Simulation summary

compound & case & theory & remark & isotropic hyperfine constant a of iron-57 [MHz] & anisotropic ⁵⁷Fe hyperfine coupling constant b (A∥ = a + 2b) [MHz] \\
\hline
β-Ga$_{2}$O$_{3}$ & Fe dopant on a Ga site paired with interstitial H, charge 0, spin 2, on the Ga site with 6 O at a mean 2.00 Å, about C1 symmetry, nucleus: Fe with 6 O at 1.99 to 2.30 Å, part of the defect and with the most spin & DD-PBE0 on HSE06 geometries & transition-metal guests' couplings missed their lab check; the orbital term is left out, and may be large & -20.1 & 5.91 \\